Simulation summary

Calculations on the reaction O-HfCl3* + iPrOH → O-HfCl2(OiPr)* + HCl (co-reactant's ligand exchange; following O-H* + HfCl4 → O-HfCl3* + HCl; the grafted Hf is bonded to one O and one OH of the surface) on α-cristobalite SiO2(101) with 4.9 single silanols per nm² (1.63 nm² cell) with r2SCAN+rVV10 yield a Hf-O bond length of the newly formed bond in the product of 1.95 Å.
With r2SCAN+rVV10, we obtain for the reaction OH* + CF3COOH → O2CCF3* + H2O on amorphous HfO2 with 6.7 OH per nm² (1.19 nm² cell) (remark: one patch of a glass that a learned potential made) a length of the new Hf-O bond in the product of 2.30 Å.